{"compound": "amorphous Ga-Zn oxide (Ga:Zn = 1:1)", "system": "Ga atom (bonded to 5 O; 3.79 Å from the defect) at an O vacancy with one H 4.0 Å away (charge -1; as H on metal; the missing O was bonded to 2 Ga and 2 Zn; the metals nearest to the vacant site are Ga at 1.3 Å, Zn at 1.8 Å, Zn at 2.1 Å, Zn at 3.2 Å and Zn at 3.4 Å)", "method": "LAK on r2SCAN geometries", "remark": "such values missed their lab check; a learned potential made the glass; metals trap two of the electrons", "nuclear quadrupole coupling constant C_Q of ⁷¹Ga [MHz]": 21.2}
{"compound": "amorphous Ga-Zn oxide (Ga:Zn = 2:1)", "system": "Ga atom (bonded to 5 O; to 4 O without the defect; 3.68 Å from the defect) at an O vacancy (charge +2; the missing O was bonded to 2 Ga and 1 Zn; nearest metals Ga at 1.9 Å, Ga at 2.1 Å, Zn at 2.5 Å, Ga at 3.4 Å and Ga at 3.5 Å)", "method": "LAK on r2SCAN geometries", "remark": "such values missed their lab check; a learned potential made the glass; the sign means little, as η is near 1", "nuclear quadrupole coupling constant C_Q of ⁷¹Ga [MHz]": 17.2}